Calculated properties

transition-state theory on CCSD(T)//PBE0-D3(BJ) gives the gas-phase reaction AsCl3 + HF → AsFCl2 + HCl (remark: not checked against measurements; the barrier from the reactants' complex may be much higher) a log10 of the rate per molecule in s⁻¹ under 100 Pa of the co-reactant (200 °C) of -9.5, a log10 of the rate per molecule in s⁻¹ under 100 Pa of the co-reactant (300 °C) of -7.3 and a log10 of the rate per molecule in s⁻¹ under 100 Pa of the co-reactant (400 °C) of -5.7.

transition-state theory on r2SCAN-D4//PBE0-D3(BJ) gives the gas-phase reaction NbBr5 + NH3 → NbBr4(NH2) + HBr (remark: not checked against measurements; the saddle lies below the separated products; the barrier from the reactants' complex may be much higher) a log10 of the rate per molecule in s⁻¹ under 100 Pa of the co-reactant (200 °C) of -0.9, a log10 of the rate per molecule in s⁻¹ under 100 Pa of the co-reactant (300 °C) of -0.3 and a log10 of the rate per molecule in s⁻¹ under 100 Pa of the co-reactant (400 °C) of 0.1.

transition-state theory on r2SCAN-D4//PBE0-D3(BJ) gives the gas-phase reaction CrO2Cl2 + NH3 → CrO2Cl(NH2) + HCl (remark: not checked against measurements; the barrier from the reactants' complex may be much higher) a log10 of the rate per molecule in s⁻¹ under 100 Pa of the co-reactant (200 °C) of -4.3, a log10 of the rate per molecule in s⁻¹ under 100 Pa of the co-reactant (300 °C) of -3.0 and a log10 of the rate per molecule in s⁻¹ under 100 Pa of the co-reactant (400 °C) of -2.1.

transition-state theory on r2SCAN-D4//PBE0-D3(BJ) predicts that the gas-phase reaction Rh(OAc)3 + H2 → RhH(OAc)2 + AcOH (remark: not checked against measurements; oxidative addition wasn't searched) has a log10 of the rate per molecule in s⁻¹ under 100 Pa of the co-reactant (200 °C) of -3.1, a log10 of the rate per molecule in s⁻¹ under 100 Pa of the co-reactant (300 °C) of -1.7 and a log10 of the rate per molecule in s⁻¹ under 100 Pa of the co-reactant (400 °C) of -0.7.

transition-state theory on r2SCAN-D4//PBE0-D3(BJ) gives the gas-phase reaction Y(EtCp)3 + NH3 → Y(EtCp)2(NH2) + EtCpH (remark: not checked against measurements; the saddle lies below the separated products; the barrier from the reactants' complex may be much higher) a log10 of the rate per molecule in s⁻¹ under 100 Pa of the co-reactant (200 °C) of -2.6, a log10 of the rate per molecule in s⁻¹ under 100 Pa of the co-reactant (300 °C) of -1.7 and a log10 of the rate per molecule in s⁻¹ under 100 Pa of the co-reactant (400 °C) of -1.2.

transition-state theory on CCSD(T)//PBE0-D3(BJ) predicts that the gas-phase reaction SiMe3(OMe) + H2O → SiMe3(OH) + MeOH (remark: not checked against measurements; the barrier from the reactants' complex may be much higher) has a log10 of the rate per molecule in s⁻¹ under 100 Pa of the co-reactant (200 °C) of -12.3, a log10 of the rate per molecule in s⁻¹ under 100 Pa of the co-reactant (300 °C) of -9.8 and a log10 of the rate per molecule in s⁻¹ under 100 Pa of the co-reactant (400 °C) of -8.1.

transition-state theory on ωB97M-V//PBE0-D3(BJ) predicts that the gas-phase reaction Ga(iPr)3 + NH3 → Ga(iPr)2(NH2) + C3H8 (remark: not checked against measurements; the barrier from the reactants' complex may be much higher) has a log10 of the rate per molecule in s⁻¹ under 100 Pa of the co-reactant (200 °C) of -4.8, a log10 of the rate per molecule in s⁻¹ under 100 Pa of the co-reactant (300 °C) of -3.5 and a log10 of the rate per molecule in s⁻¹ under 100 Pa of the co-reactant (400 °C) of -2.6.

transition-state theory on CCSD(T)//PBE0-D3(BJ) gives the gas-phase reaction RhCp(cod) + NH3 → Rh(NH2)(cod) + CpH (cod: 1,5-cyclooctadiene) (remark: not checked against measurements; the saddle lies below the separated products; the barrier from the reactants' complex may be much higher) a log10 of the rate per molecule in s⁻¹ under 100 Pa of the co-reactant (200 °C) of -15.8, a log10 of the rate per molecule in s⁻¹ under 100 Pa of the co-reactant (300 °C) of -12.7 and a log10 of the rate per molecule in s⁻¹ under 100 Pa of the co-reactant (400 °C) of -10.4.

transition-state theory on ωB97M(2)//PBE0-D3(BJ) predicts that the gas-phase reaction Nb(OEt)5 + NH3 → Nb(NH2)(OEt)4 + EtOH (remark: not checked against measurements; the saddle lies below the separated products; the barrier from the reactants' complex may be much higher) has a log10 of the rate per molecule in s⁻¹ under 100 Pa of the co-reactant (200 °C) of -0.8, a log10 of the rate per molecule in s⁻¹ under 100 Pa of the co-reactant (300 °C) of -0.3 and a log10 of the rate per molecule in s⁻¹ under 100 Pa of the co-reactant (400 °C) of 0.0.

transition-state theory on ωB97M-V//PBE0-D3(BJ) predicts that the gas-phase reaction Ir(iPr-amd)(chd) + H2 → IrH(chd) + HiPr-amd (chd: 1,3-cyclohexadiene, iPr-amd: N,N'-diisopropylacetamidinato) (remark: not checked against measurements; the saddle lies below the separated products; oxidative addition wasn't searched) has a log10 of the rate per molecule in s⁻¹ under 100 Pa of the co-reactant (200 °C) of -5.9, a log10 of the rate per molecule in s⁻¹ under 100 Pa of the co-reactant (300 °C) of -3.0 and a log10 of the rate per molecule in s⁻¹ under 100 Pa of the co-reactant (400 °C) of -1.0.

transition-state theory on ωB97M(2)//PBE0-D3(BJ) predicts that the gas-phase reaction Ta(NtBu)(NEtMe)3 + HF → Ta(NtBu)F(NEtMe)2 + HNEtMe (remark: not checked against measurements; the reactants first form a complex; the barrier from the reactants' complex may be much higher) has a log10 of the rate per molecule in s⁻¹ under 100 Pa of the co-reactant (200 °C) of 5.5, a log10 of the rate per molecule in s⁻¹ under 100 Pa of the co-reactant (300 °C) of 4.9 and a log10 of the rate per molecule in s⁻¹ under 100 Pa of the co-reactant (400 °C) of 4.5.

transition-state theory on ωB97M(2)//ωB97M-V predicts that the gas-phase reaction BiBr3 + H2O → BiBr2(OH) + HBr (remark: not checked against measurements; the saddle lies below the separated products; the barrier from the reactants' complex may be much higher) has a log10 of the rate per molecule in s⁻¹ under 100 Pa of the co-reactant (200 °C) of -3.4, a log10 of the rate per molecule in s⁻¹ under 100 Pa of the co-reactant (300 °C) of -2.3 and a log10 of the rate per molecule in s⁻¹ under 100 Pa of the co-reactant (400 °C) of -1.5.

transition-state theory on ωB97M(2)//PBE0-D3(BJ) gives the gas-phase reaction SiMeCl3 + H2O → SiCl3(OH) + CH4 (remark: not checked against measurements; the barrier from the reactants' complex may be much higher) a log10 of the rate per molecule in s⁻¹ under 100 Pa of the co-reactant (200 °C) of -19.2, a log10 of the rate per molecule in s⁻¹ under 100 Pa of the co-reactant (300 °C) of -15.4 and a log10 of the rate per molecule in s⁻¹ under 100 Pa of the co-reactant (400 °C) of -12.8.

transition-state theory on r2SCAN-D4//PBE0-D3(BJ) gives the gas-phase reaction MoCl4 + SiH4 → MoHCl3 + SiH3Cl (remark: not checked against measurements; oxidative addition wasn't searched) a log10 of the rate per molecule in s⁻¹ under 100 Pa of the co-reactant (200 °C) of -7.1, a log10 of the rate per molecule in s⁻¹ under 100 Pa of the co-reactant (300 °C) of -5.3 and a log10 of the rate per molecule in s⁻¹ under 100 Pa of the co-reactant (400 °C) of -3.9.

transition-state theory on ωB97M-V//PBE0-D3(BJ) predicts that the gas-phase reaction Te(tBu)2 + NH3 → Te(tBu)(NH2) + isobutane (remark: not checked against measurements; the barrier from the reactants' complex may be much higher) has a log10 of the rate per molecule in s⁻¹ under 100 Pa of the co-reactant (200 °C) of -24.2, a log10 of the rate per molecule in s⁻¹ under 100 Pa of the co-reactant (300 °C) of -19.5 and a log10 of the rate per molecule in s⁻¹ under 100 Pa of the co-reactant (400 °C) of -16.2.

transition-state theory on r2SCAN-D4//PBE0-D3(BJ) gives the gas-phase reaction P(OtBu)3 + H2O → P(OH)(OtBu)2 + tBuOH (remark: not checked against measurements; the barrier from the reactants' complex may be much higher) a log10 of the rate per molecule in s⁻¹ under 100 Pa of the co-reactant (200 °C) of -15.5, a log10 of the rate per molecule in s⁻¹ under 100 Pa of the co-reactant (300 °C) of -12.4 and a log10 of the rate per molecule in s⁻¹ under 100 Pa of the co-reactant (400 °C) of -10.3.

transition-state theory on ωB97M(2)//PBE0-D3(BJ) predicts that the gas-phase reaction Mo(iPr-amd)3 + NH3 → Mo(NH2)(iPr-amd)2 + HiPr-amd (iPr-amd: N,N'-diisopropylacetamidinato) (remark: not checked against measurements; the saddle lies below the separated products; a ground state's spin is unsure; the barrier from the reactants' complex may be much higher) has a log10 of the rate per molecule in s⁻¹ under 100 Pa of the co-reactant (200 °C) of -2.9, a log10 of the rate per molecule in s⁻¹ under 100 Pa of the co-reactant (300 °C) of -0.9 and a log10 of the rate per molecule in s⁻¹ under 100 Pa of the co-reactant (400 °C) of -0.5.

transition-state theory on r2SCAN-D4//PBE0-D3(BJ) predicts that the gas-phase reaction Te(OiPr)2 + H2O → Te(OH)(OiPr) + iPrOH (remark: not checked against measurements; the barrier from the reactants' complex may be much higher) has a log10 of the rate per molecule in s⁻¹ under 100 Pa of the co-reactant (200 °C) of -3.1, a log10 of the rate per molecule in s⁻¹ under 100 Pa of the co-reactant (300 °C) of -2.2 and a log10 of the rate per molecule in s⁻¹ under 100 Pa of the co-reactant (400 °C) of -1.5.

transition-state theory on r2SCAN-D4//PBE0-D3(BJ) predicts that the gas-phase reaction Zn(OEt)2 + HF → ZnF(OEt) + EtOH (remark: not checked against measurements; the saddle lies below the separated products; the reactants first form a complex; the barrier from the reactants' complex may be much higher; at the collision or kT/h limit) has a log10 of the rate per molecule in s⁻¹ under 100 Pa of the co-reactant (300 °C) of 6.9.

transition-state theory on CCSD(T)//PBE0-D3(BJ) predicts that the gas-phase reaction SiBr4 + HF → SiFBr3 + HBr (remark: not checked against measurements; the barrier from the reactants' complex may be much higher) has a log10 of the rate per molecule in s⁻¹ under 100 Pa of the co-reactant (200 °C) of -11.3, a log10 of the rate per molecule in s⁻¹ under 100 Pa of the co-reactant (300 °C) of -8.7 and a log10 of the rate per molecule in s⁻¹ under 100 Pa of the co-reactant (400 °C) of -6.9.

transition-state theory on ωB97M-V//PBE0-D3(BJ) gives the gas-phase reaction P(NEt2)3 + NH3 → P(NH2)(NEt2)2 + HNEt2 (remark: not checked against measurements; the barrier from the reactants' complex may be much higher) a log10 of the rate per molecule in s⁻¹ under 100 Pa of the co-reactant (200 °C) of -22.0, a log10 of the rate per molecule in s⁻¹ under 100 Pa of the co-reactant (300 °C) of -17.8 and a log10 of the rate per molecule in s⁻¹ under 100 Pa of the co-reactant (400 °C) of -14.8.

transition-state theory on r2SCAN-D4//PBE0-D3(BJ) predicts that the gas-phase reaction SiH(NMe2)3 + H2O → SiH(NMe2)2(OH) + HNMe2 (remark: not checked against measurements; the barrier from the reactants' complex may be much higher) has a log10 of the rate per molecule in s⁻¹ under 100 Pa of the co-reactant (200 °C) of -4.5, a log10 of the rate per molecule in s⁻¹ under 100 Pa of the co-reactant (300 °C) of -3.4 and a log10 of the rate per molecule in s⁻¹ under 100 Pa of the co-reactant (400 °C) of -2.6.

transition-state theory on ωB97M(2)//PBE0-D3(BJ) predicts that the gas-phase reaction Nb(NtBu)(NEt2)3 + NH3 → Nb(NtBu)(NH2)(NEt2)2 + HNEt2 (remark: not checked against measurements; the barrier from the reactants' complex may be much higher) has a log10 of the rate per molecule in s⁻¹ under 100 Pa of the co-reactant (200 °C) of -2.6, a log10 of the rate per molecule in s⁻¹ under 100 Pa of the co-reactant (300 °C) of -1.9 and a log10 of the rate per molecule in s⁻¹ under 100 Pa of the co-reactant (400 °C) of -1.3.

transition-state theory on r2SCAN-D4//PBE0-D3(BJ) predicts that the gas-phase reaction Co(Me-amd)3 + H2O → Co(OH)(Me-amd)2 + HMe-amd (Me-amd: N,N'-dimethylacetamidinato) (remark: not checked against measurements; the saddle lies below the separated products; the program warned about an electronic state; the products need a change of spin; the barrier from the reactants' complex may be much higher) has a log10 of the rate per molecule in s⁻¹ under 100 Pa of the co-reactant (200 °C) of -2.7, a log10 of the rate per molecule in s⁻¹ under 100 Pa of the co-reactant (300 °C) of -1.8 and a log10 of the rate per molecule in s⁻¹ under 100 Pa of the co-reactant (400 °C) of -1.2.